Hg2MgTe3 (No. 9) was studied in AMSET without the carriers' screening of phonons (r2SCAN's bands fitted to HSE06's, with spin-orbit coupling), where its relative contribution of polar optical phonons to electron scattering in the pure crystal at 600 K equals 97 %, its AMSET peak σS² along the most favourable axis divided by σS² along the least favourable axis at equal n-type doping and 600 K equals 1.0, its AMSET power factor at 600 K and optimal electron doping along the most favourable axis equals 3.4 μW/(cm K²), its electron conductivity σn at 600 K (10¹⁹ electrons/cm³, AMSET) equals 266 S/cm and its μn from AMSET at 600 K and 10¹⁹ electrons/cm³ equals 166 cm²/Vs. Li2CaGeO4 (I-42m) was studied in AMSET without the carriers' screening of phonons (r2SCAN's bands fitted to HSE06's, with spin-orbit coupling), where its relative contribution of polar optical phonons to electron scattering in the pure crystal at 600 K equals 90 %, its AMSET peak σS² along the most favourable axis divided by σS² along the least favourable axis at equal n-type doping and 600 K equals 1.3, its AMSET power factor at 600 K and optimal electron doping along the most favourable axis equals 1.8 μW/(cm K²), its electron conductivity σn at 600 K (10¹⁹ electrons/cm³, AMSET) equals 15 S/cm and its μn from AMSET at 600 K and 10¹⁹ electrons/cm³ equals 9 cm²/Vs.